Computed values

1. Ac1 F1 S1 in P4/nmm, tetragonal, Ac self-interstitial: r²SCAN with HSE06 band edges (remark: further charges may be stable) zero-phonon transition energy for hole capture by the q = +2 defect 2.59 eV, relaxation energy for hole capture in charge state +2 0.67 eV, mean phonon energy ħω for hole capture at q = +2 30 meV, classical hole capture barrier (q = +2) 1.38 eV, luminescence band maximum for radiative capture of a hole by the defect with charge +2 1.92 eV, spectral width of the emission at room temperature (h⁺ capture, initial q = +2) 0.46 eV
2. Ag2 Ge1 S3 in Cmc2₁, orthorhombic, migration of the Ag interstitial, ion charge: 1, path: the easiest: r²SCAN on a learned potential's paths migration barrier 0.06 eV